Computed values

Within ωB97X-D3(BJ), the reactant complex of the gas-phase reaction Si(CH3)2(N(CH3)2)2 + HOSiH2OSiH2OH → Si(CH3)2(N(CH3)2)(OSiH2OSiH2OH) + HN(CH3)2 (singlet; path: proton relay through the neighboring OH; second reactant: a molecular model of a pair of neighbouring silanols; surface modeled: silica) is found to have a molar entropy at 298 K and 1 bar referenced to the isolated reactants of -215.4 J/(mol K) and a sum of Hirshfeld charges on the atoms of the first reactant of 0.24 e.

Within ωB97X-D3(BJ), the reactant complex of the gas-phase ligand exchange Pt(acac)2 + AlCl3 → Pt(acac)Cl + Al(acac)Cl2 (singlet; acac: acetylacetonate) is found to have a molar entropy at 298 K and 1 bar referenced to the isolated reactants of -167.3 J/(mol K) and a sum of Hirshfeld charges on the atoms of the first reactant of 0.39 e.

the product adduct of the vapor-phase abstraction step NbF₅ + H → NbF₄ + HF (spin doublet) was studied in ωB97X-D3(BJ), where its molar entropy at 298 K and 1 bar referenced to the isolated reactants equals -66.3 J/(mol K), its sum of Hirshfeld charges on the atoms of the first reactant equals -0.24 e and its fragment spin population of reactant 1 equals 1.00.

Within ωB97X-D3(BJ), the gas-phase HfCl₄ + Al(C₂H₅)₃ ligand-exchange product complex before dissociation into Hf(C₂H₅)Cl₃ and Al(C₂H₅)₂Cl (multiplicity: singlet) is found to have a molar entropy at 298 K and 1 bar referenced to the isolated reactants of -168.0 J/(mol K), an internuclear distance R(Cl–Al) of the additional bond between the two reactant fragments of 2.30 Å, a MBO(Cl–Al) for the additional bond between reactants 1 and 2 of 0.61 and a sum of Hirshfeld charges on the atoms of the first reactant of 0.04 e.

the reactant complex of the gas-phase silylation ScCl3 + SiH4 → Sc(SiH3)Cl2 + HCl (singlet) was studied in ωB97X-D3(BJ), where its molar entropy at 298 K and 1 bar referenced to the isolated reactants equals -109.4 J/(mol K), its internuclear distance R(Sc–H) of the additional bond between the two reactant fragments equals 2.09 Å, its MBO(Sc–H) for the additional bond between reactants 1 and 2 equals 0.23 and its sum of Hirshfeld charges on the atoms of the first reactant equals -0.19 e.

Within ωB97X-D3(BJ), the gas-phase adduct of IrCl(CO)₂ with SiH₂Cl₂ preceding oxidative addition to form Ir(SiH₂Cl)Cl₂(CO)₂ (multiplicity: singlet) is found to have a molar entropy at 298 K and 1 bar referenced to the isolated reactants of -175.5 J/(mol K), an internuclear distance R(Cl–Si) of the additional bond between the two reactant fragments of 2.86 Å, a MBO(Cl–Si) for the additional bond between reactants 1 and 2 of 0.23 and a sum of Hirshfeld charges on the atoms of the first reactant of -0.13 e.

Within ωB97X-D3(BJ), the reactant complex of the gas-phase reaction Zr(N(CH3)2)4 + cyclo[NHSiH2NHSiH2] → Zr(cyclo[NSiH2NHSiH2])(N(CH3)2)3 + HN(CH3)2 (singlet; second reactant: a molecular model of a silazane ring of two Si; surface modeled: silicon nitride) (remark: a structure keeps a stray imaginary mode) is found to have a molar entropy at 298 K and 1 bar referenced to the isolated reactants of -219.3 J/(mol K).

an intermediate of the gas-phase silylation Ir(acac)(CO)2 + SiHCl3 → Ir(SiCl3)(CO)2 + Hacac (singlet, whose only reacting bonds are the old Ir-O and the new Ir-Si; Hacac: acetylacetone (enol), acac: acetylacetonate) was studied in ωB97X-D3(BJ), where its molar entropy at 298 K and 1 bar referenced to the isolated reactants equals -161.6 J/(mol K), its internuclear distance R(Ir–H) of the additional bond between the two reactant fragments equals 1.60 Å, its MBO(Ir–H) for the additional bond between reactants 1 and 2 equals 0.83 and its sum of Hirshfeld charges on the atoms of the first reactant equals 0.22 e.

Within ωB97X-D3(BJ), the reactant complex of the gas-phase ligand exchange Rh(Me-amd)(CO)2 + BH3 → RhH(CO)2 + BH2N(C(CH3)(NCH3))(CH3) (singlet; Me-amd: N,N'-dimethylacetamidinate) is found to have a molar entropy at 298 K and 1 bar referenced to the isolated reactants of -163.5 J/(mol K) and a sum of Hirshfeld charges on the atoms of the first reactant of 0.43 e.

the encounter complex of WF₆ and (CH₃)₂NNH₂ in the gas-phase protolysis yielding W(CH₃N(CH₃)NH)F₅ and HF (multiplicity: singlet) was studied in ωB97X-D3(BJ), where its molar entropy at 298 K and 1 bar referenced to the isolated reactants equals -177.8 J/(mol K) and its sum of Hirshfeld charges on the atoms of the first reactant equals -0.25 e.

Within ωB97X-D3(BJ), the reactant complex of the gas-phase reaction Ru(C2H5)Cp(CO) + C6H5OH → RuH(OC6H5)(C2H5)Cp(CO) (singlet; second reactant: a molecular model of a phenolic hydroxyl; surface modeled: an oxidised carbon mask, or a resist) is found to have a molar entropy at 298 K and 1 bar referenced to the isolated reactants of -171.4 J/(mol K) and a sum of Hirshfeld charges on the atoms of the first reactant of 0.06 e.

the product complex of the gas-phase ligand exchange IrCl3 + BH3 → IrHCl2 + BH2Cl (triplet) was studied in ωB97X-D3(BJ), where its molar entropy at 298 K and 1 bar referenced to the isolated reactants equals -150.0 J/(mol K), its internuclear distance R(Ir–B) of the additional bond between the two reactant fragments equals 2.33 Å, its MBO(Ir–B) for the additional bond between reactants 1 and 2 equals 0.24, its internuclear distance R(Ir–H) of the additional bond between the two reactant fragments equals 1.92 Å, its MBO(Ir–H) for the additional bond between reactants 1 and 2 equals 0.25 and its internuclear distance R(Cl–B) of the additional bond between the two reactant fragments equals 1.95 Å.

the exit-channel complex of the gas-phase WOF₄ + SiH₄ → WO(SiH₃)F₃ + HF silylation (multiplicity: singlet) was studied in ωB97X-D3(BJ), where its molar entropy at 298 K and 1 bar referenced to the isolated reactants equals -107.5 J/(mol K) and its sum of Hirshfeld charges on the atoms of the first reactant equals -0.22 e.

the product complex of the gas-phase ligand exchange Ir(MeCp)(chd) + Al(CH3)3 → Ir(CH3)(chd) + Al(MeCp)(CH3)2 (singlet; chd: 1,3-cyclohexadiene) was studied in ωB97X-D3(BJ), where its molar entropy at 298 K and 1 bar referenced to the isolated reactants equals -193.7 J/(mol K), its internuclear distance R(Ir–Al) of the additional bond between the two reactant fragments equals 2.47 Å, its MBO(Ir–Al) for the additional bond between reactants 1 and 2 equals 0.51 and its sum of Hirshfeld charges on the atoms of the first reactant equals 0.19 e.

Within ωB97X-D3(BJ) (ωB97X-V for some structures), a ligand-exchange intermediate for WOF₄(g) + Al(CH₃)₃(g) → WO(CH₃)F₃(g) + Al(CH₃)₂F(g) (in the singlet state, with the new bonds and those yet to be cleaved) is found to have a molar entropy at 298 K and 1 bar referenced to the isolated reactants of -169.2 J/(mol K).

the product complex of the gas-phase protolysis IrCp(CO)2 + HCl → IrCl(CO)2 + CpH (multiplicity: singlet) was studied in ωB97X-D3(BJ), where its molar entropy at 298 K and 1 bar referenced to the isolated reactants equals -134.0 J/(mol K) and its sum of Hirshfeld charges on the atoms of the first reactant equals 0.24 e.